Computed values

According to DFT (PBEsol), a (101̄0)-oriented surface of TlTh₃C₂ [P6₃/mmc, no. 194] (remark: perhaps lowered by a distortion) has a surface energy of 1.10 J/m2.
At the DFT (r2SCAN) level, a (101̄3)-oriented surface of Ni2In-type GaNiMn shows a surface energy of 1.61 J/m2.
At the DFT (r2SCAN) level, the (111) surface of Fe6Ga [C2/m] shows a surface energy of 2.46 J/m2.
At the r2SCAN+rVV10 level, a (100)-oriented surface of SnCa₂Se₄ [Cmmm, no. 65] shows a surface energy of 0.50 J/m2.
According to DFT (r2SCAN), a (110)-oriented surface of Al₂Au₇Li [I4/mmm, no. 139] has a surface energy of 0.89 J/m2.
According to DFT (r2SCAN), the (10-1) surface of Ag2Au2In [C2/m] has a surface energy of 0.91 J/m2.
At the DFT (r2SCAN) level, a (101̄1)-oriented surface of Ni₃O₈ [R3̄, no. 148] shows a surface energy of 0.83 J/m2.
At the r2SCAN+rVV10 level, a (100)-oriented surface of kesterite ZnCu₂SiTe₄ shows a surface energy of 0.72 J/m2.
According to DFT (r2SCAN), the (221) surface of HgCdSeS [Cc] has a surface energy of 0.31 J/m2.
At the DFT (r2SCAN) level, the (211) surface of Tb4Rh7Sb6 [Im-3m] shows a surface energy of 1.23 J/m2.
According to DFT (r2SCAN), a (011̄4)-oriented surface of Co₆Mn₅Ge [P3̄m1, no. 164] has a surface energy of 2.31 J/m2.
According to r2SCAN+rVV10, the (210) surface of RuPS [P213] (remark: perhaps lowered by a distortion) has a surface energy of 0.98 J/m2.
At the DFT (r2SCAN) level, a (112)-oriented surface of PtTiSi [Pnma, no. 62] shows a surface energy of 2.00 J/m2.
At the DFT (r2SCAN) level, the (02-21) surface of Th2TiAl3 [R-3m] shows a surface energy of 1.46 J/m2.
At the r2SCAN+rVV10 level, the (101) surface of Pd2InO4 [I41/a] shows a surface energy of 1.88 J/m2.
At the DFT (r2SCAN) level, a (010)-oriented surface of MnAgF₆ [P1̄, no. 2] shows a surface energy of 0.19 J/m2.